Simulation summary

rev-vdW-DF2//r2SCAN+rVV10 run on (0001) surface of wurtzite CoO bearing 5.7 bridging OH groups per square nanometre, representing cobalt native oxide, bis(ethylcyclopentadienyl)ruthenium adsorbed on a full inhibitor layer of acetylacetone (enol) (bound by Hacac + OH* → C5H7O2* + H2O; 2.8 per nm²), 1.40 nm² supercell (remark: not checked against measurements; this method nearly closes the oxide's gap) finished: ΔE_ads for the molecularly adsorbed state (negative = stable) = -0.69 eV
optB88-vdW//r2SCAN+rVV10 run on bare Ru(0001), triethylaluminium adsorbed on a full inhibitor layer of (dimethylamino)trimethylsilane (bound by SiMe3(NMe2) → SiC5H14N* + ½ H2; 1.9 per nm²), less one molecule per cell,, 1.57 nm² cell (remark: not checked against measurements) finished: ΔE_ads for the molecularly adsorbed state (negative = stable) = -2.11 eV
optB88-vdW//r2SCAN+rVV10 run on OH-terminated amorphous Al₂O₃ (7.2 OH nm⁻²), MoOF4 adsorbed on a full inhibitor layer of (dimethylamino)trimethylsilane (bound by SiMe3(NMe2) + H* → SiC3H9* + C2H7N; 2.7 per nm²), 1.11 nm² supercell (remark: not checked against measurements; one patch of a glass that a learned potential made; the slab has a lower form) finished: ΔE_ads for the molecularly adsorbed state (negative = stable) = -0.73 eV
r2SCAN+rVV10 run on bare TiN(100) slab, bis(cyclopentadienyl)ruthenium adsorbed on a full inhibitor layer of 3-hexyne (bound by hexyne → C6H9* + ½ H2; 2.8 per nm²), less one molecule per cell,, 1.78 nm² supercell (remark: not checked against measurements) finished: ΔE_ads for the molecularly adsorbed state (negative = stable) = -0.93 eV
r2SCAN+rVV10 run on amorphous Si₃N₄, surface groups: 4.3 NH₂/nm² + 4.3 NH/nm², dicarbonyl(methylcyclopentadienyl)(nitrosyl)molybdenum adsorbed on a full inhibitor layer of acetylacetone (enol) (bound by Hacac + NH2* → C5H7O2* + NH3; 3.4 per nm²), less one molecule per cell,, 1.16 nm² supercell (remark: not checked against measurements; one patch of a glass that a learned potential made; the slab has a lower form) finished: ΔE_ads for the molecularly adsorbed state (negative = stable) = -0.82 eV
HSE06-D3(BJ)//r2SCAN+rVV10 run on OH-terminated amorphous SiO₂ (4.1 OH nm⁻²), HfCl4 adsorbed on a full inhibitor layer of (dimethylamino)trimethylsilane (bound by SiMe3(NMe2) + H* → SiC3H9* + C2H7N; 2.8 per nm²), 1.45 nm² supercell (remark: not checked against measurements; one patch of a glass that a learned potential made; the slab has a lower form) finished: ΔE_ads for the molecularly adsorbed state (negative = stable) = -0.67 eV
optB88-vdW//r2SCAN+rVV10 run on amorphous TiO2 with 4.1 OH per nm², tricarbonyl(trimethylenemethane)ruthenium adsorbed on a full inhibitor layer of butanethiol (bound by BuSH + OH* → C4H9S* + H2O; 2.7 per nm²), 1.46 nm² cell (remark: not checked against measurements; one patch of a glass that a learned potential made) finished: ΔE_ads for the molecularly adsorbed state (negative = stable) = -0.95 eV
r2SCAN+rVV10 run on bare W(110), Mo(CO)6 adsorbed on a full inhibitor layer of butanal (bound by butanal → C4H7O* + ½ H2; 4.0 per nm²), 1.48 nm² cell (remark: not checked against measurements) finished: ΔE_ads for the molecularly adsorbed state (negative = stable) = -0.40 eV
optB88-vdW//r2SCAN+rVV10 run on bare copper(111), dichlorobis(cyclopentadienyl)hafnium adsorbed on a full inhibitor layer of butanethiol (bound by BuSH → C4H9S* + ½ H2; 6.1 per nm²), 1.48 nm² supercell (remark: not checked against measurements) finished: ΔE_ads for the molecularly adsorbed state (negative = stable) = -0.65 eV
rev-vdW-DF2//r2SCAN+rVV10 run on bare molybdenum(110), bis(ethylcyclopentadienyl)ruthenium adsorbed on a full inhibitor layer of bis(dimethylamino)dimethylsilane (bound by SiMe2(NMe2)2 → SiC6H17N2* + ½ H2; 2.0 per nm²), 1.54 nm² supercell (remark: not checked against measurements) finished: ΔE_ads for the molecularly adsorbed state (negative = stable) = -0.68 eV
HSE06-D3(BJ)//r2SCAN+rVV10 run on Si0.5Ge0.5(100)-(2×1), with one H on each dimer atom, aniline adsorbed, 1.22 nm² cell (remark: not checked against measurements; one random arrangement of the alloy) finished: ΔE_ads for the molecularly adsorbed state (negative = stable) = -0.51 eV
optB88-vdW//r2SCAN+rVV10 run on bare platinum(111), MoO2Cl2 adsorbed on a full inhibitor layer of ethanol (bound by EtOH → C2H5O* + ½ H2; 4.2 per nm²), less one molecule per cell,, 1.67 nm² supercell (remark: not checked against measurements) finished: ΔE_ads for the molecularly adsorbed state (negative = stable) = -0.97 eV